First-principles data

| formula | symmetry | system | theory | atomic volume [Å3/atom] |
|---|---|---|---|---|
| Cu2CdSnS2Te2 | Fmm2 | at 2 GPa | LDA | 23.6 |
| TaBa2KO5 | Immm | - | MACE-MPA-0 (machine-learned potential) | 18.4 |
| TaCuO3 | C2/m | - | r2SCAN+D3(BJ) | 13.4 |
| CaH4O2BrCl | Cm | - | SOGGA11-X | 18.1 |